First-principles data

r2SCAN predicts that La3Pd (No. 62) has a near-Fermi-level density of states (DOS, window half-width ≈ 0.4 eV) of 1.170 states/eV per atom.
r2SCAN+rVV10 gives a sheet of Bi2Te3 (Pnma) (2 layers) (remark: doubtful) a me* of 0.14 m_0.
PBEsol gives Sn substituting for Nb in Ta2NbRu3 (P4/mmm) (1 in 4) a near-Fermi-level density of states (DOS, window half-width ≈ 0.4 eV) of 0.894 states/eV per atom.
PET-OMat-S (machine-learned potential) gives Pt3Si (C2/m) a ΔHf of -0.51 eV/atom. Experiment gives Pt3Si (phase not stated) a formation enthalpy of -211 kJ/mol (298 K).
TM predicts that a neutral O vacancy (next to 1 Hf and 2 Mo) in HfMoO4 (Cmmm) (24-atom cell) has a near-Fermi-level density of states (DOS, window half-width ≈ 0.4 eV) of 0.324 states/eV per atom, a total spin magnetic moment of the cell of 8 Bohr magnetons and a maximum spin magnetic moment on a single atom of 1.689 Bohr magnetons.
HISS predicts that the Ti2Te (100) surface (No. 139) (film thickness 8.7 Å) has a calculated band gap of 0.00 eV.
r2SCAN gives Ag2Ga2SO3 (C2) (remark: doubtful: the cell and its end members may not have kept one structure) a ΔE_mix vs. I-42d AgGaS2 and I-42d AgGaO2 of 6.876 meV/atom.
r2SCAN gives Al_Zn in Cu4Zn3 (No. 148) (site fraction 1/12) an energy of substitution of -0.42 eV.